r2SCAN on r2SCAN+rVV10 geometries gives a C atom (bonded to 2 H, C and Al, and to Ga of the surface) of intact adsorbed AlEt3 on clean GaN(10-10) (1.01 nm⁻² coverage) (remark: at best metastable, as a reacted form is lower) a Bader atomic charge q(C) in the electronic ground state of -0.68 e, a Bader charge on core-ionised C, counting the hole's positive charge of -1.32 e and an adsorbate Bader electron gain in the core-hole state (overstates charge transfer) of 0.29.
r2SCAN on r2SCAN+rVV10 geometries gives a C atom (in C8H10O2Ru; bonded to O and Ru, and to Pt of the surface; one of 2 alike) of the adsorbed product of the step Ru(dmbd)(CO)3 → Ru(dmbd)(CO)2* + CO* (dmbd = 2,3-dimethylbutadiene) on Pt(111)-(2×2)-O (θ = 1/4, fcc sites) (0.94 nm⁻² coverage) (remark: the program warned about the relaxation's electronic state; the product may have lower forms) a Bader atomic charge q(C) in the electronic ground state of 0.91 e, a Bader charge on core-ionised C, counting the hole's positive charge of 0.21 e, an adsorbate Bader electron gain in the core-hole state (overstates charge transfer) of 1.00 and a spread of the C 1s initial-state shifts across like atoms (highest minus lowest) of 0.35 eV.
r2SCAN on r2SCAN+rVV10 geometries gives a C atom (bonded to 2 H, N and C; one of 2 alike) of intact adsorbed HNEt2 on bare α-Al2O3(0001) (coverage 0.73 per nm²) a Bader atomic charge q(C) in the electronic ground state of 0.32 e, a Bader charge on core-ionised C, counting the hole's positive charge of -0.77 e, an adsorbate Bader electron gain in the core-hole state (overstates charge transfer) of 0.08 and a spread of the C 1s initial-state shifts across like atoms (highest minus lowest) of 0.05 eV.
r2SCAN on r2SCAN+rVV10 geometries gives a C atom (in C2H6Ga; bonded to 3 H and Ga; one of 2 alike) of the adsorbed product of the step O-H* + GaMe3 → O-GaMe2* + CH4 on OH-terminated anatase TiO2(001) (4.7 terminal OH nm⁻²) (0.78 nm⁻² coverage) (remark: the real surface's full reconstruction is left out; the product may have lower forms) a Bader atomic charge q(C) in the electronic ground state of -0.42 e, a Bader charge on core-ionised C, counting the hole's positive charge of -1.20 e and an adsorbate Bader electron gain in the core-hole state (overstates charge transfer) of 0.14.
r2SCAN on r2SCAN+rVV10 geometries gives a C atom (in a molecule with no bond to the surface; bonded to N and 3 C) of intact adsorbed tBuNH2 on α-cristobalite SiO2(101) surface with 4.9 single silanol groups per nm² (0.61 nm⁻² coverage) a Bader atomic charge q(C) in the electronic ground state of 0.39 e, a Bader charge on core-ionised C, counting the hole's positive charge of -0.73 e and an adsorbate Bader electron gain in the core-hole state (overstates charge transfer) of 0.07.
r2SCAN on r2SCAN+rVV10 geometries predicts that a C atom (in C3NiO3; bonded to O and Ni; one of 2 alike) of the adsorbed product of the step Ni(CO)4 → Ni(CO)3* + CO on surface-hydroxylated m-HfO2(-111) (2.3 OH_t and 2.3 OH_br per nm²) (0.76 nm⁻² coverage) (remark: the product may have lower forms; less sure, as electrons probably drifted into a level that the hole pulls down) has a Bader charge on core-ionised C, counting the hole's positive charge of 0.47 e and an adsorbate Bader electron gain in the core-hole state (overstates charge transfer) of 0.21.
r2SCAN on r2SCAN+rVV10 geometries predicts that a C atom (in C2H6Ga; bonded to 3 H and Ga; one of 2 alike) of reacted GaMe3 (split into C2H6Ga (on As) and CH3 (on Ga)) on clean In0.5Ga0.5As(110) (0.69 nm⁻² coverage) (remark: the alloy is an ordered stand-in; other products may be lower) has a Bader atomic charge q(C) in the electronic ground state of -0.45 e, a Bader charge on core-ionised C, counting the hole's positive charge of -1.26 e, an adsorbate Bader electron gain in the core-hole state (overstates charge transfer) of 0.29 and a spread of the C 1s initial-state shifts across like atoms (highest minus lowest) of 0.18 eV.
r2SCAN predicts that the Mg_Si–F_C pair in 4H-silicon carbide (4H polytype, charge +1, on the Si site with 4 C at 1.88 to 1.89 Å and the C site with 4 Si at 1.88 to 1.90 Å, atom: C with 3 Si at 1.81 to 1.83 Å and 1 Mg at 2.05 Å, 2.1 Å from the defect) has a ground-state q_Bader(C) of -2.75 e and a change in C Bader charge relative to the perfect crystal of -0.02 e.